Calculated properties

HSE06-D3(BJ)//r²SCAN+rVV10 run on (001) face of fluorinated anatase TiO2 with a terminal F coverage of 4.7 per nm², etch step HCl(g) → Cl (on 1 Ti) + H (on 1 O), with the surface's Ti-F formed (HCl splitting its H-Cl bond, starting over Ti and O), in-plane supercell area: 1.28 nm2 (remark: not checked against measurements; other bonds change too) finished: energy of the same dissociation (from the separated reactants to its lowest product found, which may be bonded otherwise than in the equation) = -0.67 eV